Simulation summary

With PBEsol, we obtain for CaMg6Y2 (P6/mmm) an elastic tensor component C33 of 54.19 GPa, an elastic tensor component C44 of 12.51 GPa, a Poisson's ratio from the Hill-averaged bulk and shear moduli of 0.257, a polycrystalline P-wave velocity of 4.956 km/s, an aggregate shear-wave velocity V_S of 2.834 km/s and a Θ_D (elastic) of 315.6 K.

Calculations on CaCo2SiGe (No. 107) with HSE06 yield an elastic tensor component C33 of 163.1 GPa, an elastic tensor component C44 of 83.63 GPa and a Poisson's ratio from the Hill-averaged bulk and shear moduli of 0.195.